Computed values

According to PET-MAD-S 1.6 (machine-learned potential), Zn6SeSTe4 (space group C2) has a bulk modulus B of 52 GPa.

At the MACE-MPA-0 (machine-learned potential) level, intermetallic Co2NiCu2 (space group No. 71) shows a bulk modulus B of 160 GPa.

At the MACE-MPA-0+D3(BJ) (machine-learned potential) level, cadmium manganese selenide (CdMnSe2) (space group No. 160) shows a bulk modulus B of 44 GPa.

At the MEAM (force field) level, CoCu (space group P-3m1) shows a bulk modulus B of 177 GPa.